First-principles data

| Compound | Case | Functional | Remark | Result |
|---|---|---|---|---|
| amorphous In-Zn oxide (In:Zn = 1:5) | O atom (bonded to 1 In and 3 Zn; 3.20 Å from the defect) at interstitial H (charge -1; as a hydroxyl; nearest metals Zn at 2.3 Å, Zn at 2.3 Å, Zn at 2.6 Å, Zn at 2.7 Å and Zn at 2.9 Å) | HSE06 on r²SCAN geometries | such values missed their lab check; a learned potential made the glass; it may ionize in a larger cell; metals trap two of the electrons, and in HSE06 such forms are almost never as stable as charge +1 | C_Q(¹⁷O) -3.02 MHz |
| amorphous In-Ga-Zn-O (In:Ga:Zn = 2:1:1) | O atom (bonded to 2 In and 2 Zn at 1.95 to 2.17 Å), quenched structure 6, no defects | r²SCAN with semicore states | such values missed their lab check; a learned potential made the glass | C_Q(¹⁷O) -2.08 MHz |
| amorphous ternary oxide containing indium and zinc in a mole ratio of 1 to 1 | O atom (bonded to 2 In and 2 Zn at 1.96 to 2.37 Å), quenched structure 2, no defects | HSE06 on r²SCAN geometries | such values missed their lab check; a learned potential made the glass | C_Q(¹⁷O) 2.68 MHz |
| amorphous ternary oxide containing gallium and zinc in a mole ratio of 1 to 2 | O atom (bonded to 1 Ga and 3 Zn; 2.29 Å from the defect) at interstitial H (charge -1; as a hydroxyl; nearest metals Zn at 2.4 Å, Ga at 2.5 Å, Zn at 2.5 Å, Zn at 2.5 Å and Ga at 3.0 Å) | HSE06 on r²SCAN geometries | such values missed their lab check; a learned potential made the glass; metals trap two of the electrons, and in HSE06 such forms are almost never as stable as charge +1; the sign means little, as η is near 1 | C_Q(¹⁷O) 2.88 MHz |
| a-InGaZnO4 | O atom (bonded to 1 In, 1 Ga and 1 Zn at 1.87 to 2.09 Å), quenched structure 1, no defects | DFT-r2SCAN | such values missed their lab check; a learned potential made the glass | C_Q(¹⁷O) 4.29 MHz; quadrupole asymmetry parameter η 0.89 |
| amorphous ternary oxide containing indium and gallium in a mole ratio of 3 to 1 | O atom (bonded to 3 In; 3.05 Å from the defect) at interstitial H (charge -1; as H on metal; nearest metals Ga at 1.7 Å, In at 1.7 Å, Ga at 2.6 Å, In at 2.9 Å and In at 3.4 Å) | DFT-r2SCAN | such values missed their lab check; a learned potential made the glass; usually not the lowest form at this charge; includes a lasting rearrangement of the glass | C_Q(¹⁷O) 5.04 MHz; quadrupole asymmetry parameter η 0.34 |
| amorphous In-Ga-Zn-O (In:Ga:Zn = 5:1:6) | O atom (bonded to 1 In, 1 Ga and 1 Zn; 2.79 Å from the defect) at an O vacancy (charge +2; the missing O was bonded to 1 In, 1 Ga and 2 Zn; nearest metals In at 2.2 Å, Zn at 2.6 Å, Zn at 2.8 Å, Ga at 2.9 Å and Zn at 3.0 Å) | LAK on r²SCAN geometries | such values missed their lab check; a learned potential made the glass; the structure isn't a minimum in HSE06 | C_Q(¹⁷O) 2.89 MHz |
| amorphous In-Ga-Zn-O (In:Ga:Zn = 3:1:1) | O atom (bonded to 2 In and 2 Ga; to 2 In and 1 Ga without the defect; 3.69 Å from the defect) at an O vacancy holding two H (charge 0; as two H on metals; the missing O was bonded to 1 In and 3 Zn; nearest metals Zn at 1.9 Å, Zn at 2.1 Å, In at 2.1 Å, Zn at 2.8 Å and Zn at 3.3 Å) | DFT-r2SCAN | such values missed their lab check; a learned potential made the glass | C_Q(¹⁷O) 2.62 MHz; quadrupole asymmetry parameter η 0.72 |
| amorphous In-Ga-Zn-O (In:Ga:Zn = 1:1:4) | O atom (bonded to 3 In and 1 Zn; 2.74 Å from the defect) at an O vacancy holding one H (charge -1; as H on metal; the missing O was bonded to 1 In and 3 Zn; nearest metals Zn at 1.6 Å, Zn at 1.8 Å, In at 2.0 Å, Zn at 2.1 Å and Zn at 3.5 Å) | HSE06 on r²SCAN geometries | such values missed their lab check; a learned potential made the glass; it may ionize in a larger cell; metals trap two of the electrons, and in HSE06 such forms are almost never as stable as charge +1 | C_Q(¹⁷O) 2.18 MHz |
| amorphous In-Ga-Zn oxide (In:Ga:Zn = 1:3:2) | O atom (of a hydroxyl; neighbours Ga at 1.91 Å (which has 4 O), Zn at 2.02 Å (4 O), In at 2.53 Å (5 O); H at 0.975 Å; 0.98 Å from the defect) at interstitial H (charge +1; as a hydroxyl; nearest metals Ga at 2.4 Å, Zn at 2.5 Å, Ga at 2.9 Å, In at 3.0 Å and In at 3.0 Å) | HSE06 on r²SCAN geometries | such values missed their lab check; a learned potential made the glass; the sign means little, as η is near 1 | C_Q(¹⁷O) 6.08 MHz; quadrupole asymmetry parameter η 0.93 |
| amorphous In-Ga-Zn-O (In:Ga:Zn = 3:1:2) | O atom (bonded to 3 In; 3.81 Å from the defect) at an O vacancy (charge 0; the missing O was bonded to 3 In; nearest metals In at 1.8 Å, In at 1.8 Å, In at 2.1 Å, Ga at 3.6 Å and Zn at 3.7 Å) | LAK on r²SCAN geometries | such values missed their lab check; a learned potential made the glass | C_Q(¹⁷O) 3.47 MHz |
| amorphous In-Ga-Zn-O (In:Ga:Zn = 2:3:1) | O atom (bonded to 4 In; 3.71 Å from the defect) at interstitial H (charge +1; as a hydroxyl; nearest metals In at 2.7 Å, In at 2.8 Å, In at 2.9 Å, In at 2.9 Å and In at 3.0 Å) | HSE06 on r²SCAN geometries | such values missed their lab check; a learned potential made the glass; the sign means little, as η is near 1 | C_Q(¹⁷O) -2.52 MHz |